Simulation summary

compound, symmetry, functional, E_f [eV per atom], observed
rutile ZnF2, P42/mnm, vdW-DF2, -2.54, formation enthalpy -736.4 kJ/mol (298 K)